We ran PBE0-D3(BJ) on the gas-phase reaction SiH3(OEt) → SiH4 + MeCHO and found that its transition-state imaginary wavenumber (magnitude) is 722 cm⁻¹, its breaking C-H bond length in the transition state is 1.475 angstrom, its breaking Si-O bond length in the transition state is 2.064 angstrom and its length of the incipient Si-H bond at the first-order saddle point is 1.599 angstrom. When an O atom (bonded to 2 Ga and 2 Zn; 3.85 Å from the defect) at interstitial H (charge -1; as a hydroxyl; nearest metals Zn at 2.3 Å, Zn at 2.4 Å, Ga at 2.6 Å, Ga at 2.6 Å and Ga at 2.9 Å) in amorphous Ga-Zn oxide (Ga:Zn = 1:2) is calculated with r2SCAN (remark: not checked against measurements; a learned potential made the glass; metals trap two of the electrons, and in HSE06 such forms are almost never as stable as charge +1; without the cell's charged background, about 0.2 eV higher per unit of positive charge; with the core hole its sign may differ), the initial-state O 1s core-level binding energy shift relative to the O average in the defect-free film is 0.26 eV and the defect-induced initial-state shift in the O 1s binding energy of the same atom is 0.01 eV. We ran HSE06 on r2SCAN geometries on a Zn atom (with a share of the trapped electrons; neighbours O at 2.05, 2.07 and 2.09 Å; nearest metal Ga at 2.49 Å; 3.54 Å from the defect) at an O vacancy (charge 0; the missing O was bonded to 2 Ga and 1 Zn; nearest metals Ga at 2.3 Å, Zn at 2.7 Å, Ga at 3.1 Å, Ga at 3.2 Å and Zn at 3.5 Å) in amorphous-phase InGaZnO4 (remark: such values missed their lab check; a learned potential made the glass; includes a lasting rearrangement of the glass; the sign means little, as η is near 1) and found that its ⁶⁷Zn quadrupole coupling constant (C_Q) is -22.1 MHz and its EFG tensor asymmetry is 0.91. We ran ωB97M-V//ωB97X-D3(BJ) on gaseous CF3O (name: trifluoromethoxy radical) and found that its contribution of oxygen 2p atomic orbitals to the molecular orbital that loses an electron on vertical ionization is 83 %, its contribution of fluorine 2p atomic orbitals to the molecular orbital that loses an electron on vertical ionization is 16 % and its rms radius of the orbital vacated by ionization without geometry relaxation is 1.1 angstrom. We ran r2SCAN+rVV10 on an orthorhombic (Pca2_1) ZrO2(111) ferroelectric capacitor with N-terminated MoN(0001) electrodes at zero bias (6-cation-layer monodomain film, abrupt interfaces, NiAs-type MoN electrodes strained to match, cubic fluorite as the polarization reference) (remark: not checked against measurements; the film became distorted at an interface) and found that its mean out-of-plane polar shift between the cation and anion sublattices in the bulk is 0.17 angstrom. We ran r2SCAN+rVV10 on Mo(CO)6 adsorbed on SiC (4H polytype, (0001) surface, one H bound to each top Si) (surface cell area 0.98 nm²) (remark: on the hexagonally stacked one of this polytype's two terraces) and found that its Δμ_z of the cell on adsorption, with z along the outward normal and positive meaning positive end outward is 0.01 e Å, its ΔE_ZPE of adsorption is 0.01 eV and its adsorption entropy ΔS_ads at 250 °C and 1 bar, harmonic approximation is -161 J/(mol K). When the etch step (*N)2(*NH)Si(NH2) + HF(g) + HF(g) → (*N)2(*NH)SiF + HF(g) + NH3(g) (HF replacing NH2, with a second HF as the proton's relay) on β-Si3N4(0001) with 6.0 NH2 and 6.0 NH per nm² (1.50 nm² cell) is calculated with RPBE//r2SCAN+rVV10 (remark: r2SCAN+rVV10 missed its lab check on barriers; a higher saddle may lie on the way; the saddle covers only a later part of the step; the saddle covers only part of the step), the energy barrier of the back reaction from the adsorbed products is 1.70 eV. We ran r2SCAN + transition-state theory with a kT/h prefactor on a threefold-coordinated Si atom with one dangling bond and three Si neighbours, near the interface between HfO2 and Si(001) (0.6 Å into the Si from interface 1, the upper (001) face of Si against HfO2, total charge 0, reaction: Si• + H2 → Si-H + H) (remark: one path at one site in one model; the released atom ends up bonded, not free; the same calculation in HSE06 missed its lab check) and found that its log10(k_f/s⁻¹) with zero-point energy correction at 125 °C is 1.7, its log10(k_f/s⁻¹) with zero-point energy correction at 400 °C is 6.5, its log10 of the ZPE-corrected reverse rate constant in s⁻¹ at 125 °C is 5.2 and its log10 of the ZPE-corrected reverse rate constant in s⁻¹ at 400 °C is 8.6. We ran r2SCAN+rVV10 on the reaction H2 → H* + H* (dissociative adsorption) on 0.5 ML O/Mo(110) in the (2×1) phase with O in threefold hollows (1.12 nm² supercell) (remark: not checked against measurements) and found that its precursor-state adsorption energy before reaction (negative = bound) is -0.11 eV and its reaction energy relative to the separated reactants is -0.94 eV. When the reaction O-H* + RuCp2 → O-Ru(C5H5)* + CpH (RuCp2 = bis(cyclopentadienyl)ruthenium) on OH-terminated amorphous SiO2 (4.1 OH nm⁻²) (surface cell area 1.45 nm²) is calculated with rev-vdW-DF2//r2SCAN+rVV10 (remark: not checked against measurements; includes a surface proton's move; one patch of a glass that a learned potential made; the reference surface relaxed to a lower form; the slab has a lower form), the energy change of reaction from isolated reactants to adsorbed products is 0.58 eV, the ΔE, separated reactants → separated products is 1.60 eV and the E_des of the gaseous product is 1.02 eV. When P21/c HfO2 with 6.25% of the cations replaced by Si (Hf30Si2O64 SQS supercell, one configuration, matched to the polar phase's (001) plane at +3% biaxial strain, own lowest-energy orientation) is calculated with r2SCAN+rVV10, the Born effective charge Z* of Si (average) is 4.04 e, the Born effective charge Z* of Hf (average) is 5.08 e and the Born effective charge Z* of O (average) is -2.51 e. We ran rev-vdW-DF2 on CCCHCC adsorbed on Ru(10-11) (remark: this method missed its lab check) and found that its E_form using CH4 gas and H2 gas as references is 5.31 eV. When the initial uptake of TaCl5 with no inhibitor on adsorbate-free Cu(111) against model SiOCH (methylated a-SiO2, 2.8 Si-bound CH3 and 1.4 OH per square nanometre) (precursor partial pressure 10 Pa) is calculated with transition-state theory on r2SCAN+rVV10 (no better than guessing on published processes) (remark: this method missed its lab check on sticking probabilities; first steps on ideal surfaces, not a film's selectivity; one patch of a glass that a learned potential made; the slab may have a lower form; this approach missed its lab check on selectivity), the log10 uptake rate on Cu(111) minus log10 uptake rate on SiOCH at 250 °C is 1.3. When an H atom (neighbours Zn at 1.72 Å (which has 4 O), Zn at 1.78 Å (4 O), In at 2.43 Å (5 O); nearest O at 2.49 and 2.52 Å) at interstitial H (charge 0; as H on metal; nearest metals Zn at 1.7 Å, Zn at 1.8 Å, In at 2.4 Å, Zn at 3.2 Å and In at 3.3 Å) in amorphous In-Zn oxide (In:Zn = 1:1) is calculated with r2SCAN (remark: a learned potential made the glass; the structure isn't a minimum in HSE06; this form is never the stable one in HSE06), the s-channel spin population in the atom's projector augmented-wave sphere is 0.119 electrons. We ran LAK on r2SCAN geometries on InP (F-43m) with C on 6.25% of the P sites (1.2×10²¹ cm⁻³) (periodic array of neutral dopants, at the undoped r2SCAN+rVV10 lattice, no spin-orbit coupling) (remark: not checked against measurements) and found that its Fermi level position below the valence band maximum is 0.246 eV and its conduction band edge energy measured from the Fermi level is 1.619 eV. When an isolated Mo adatom on W(110) whose top layer contains Al at a fraction of 1/4 is calculated with r2SCAN+rVV10 (remark: this method missed its lab check on metal adatoms; the added element's arrangement is assumed), the adatom adsorption energy, E_ads = E(slab+atom) − E(slab) − E(atom) is -4.892 eV.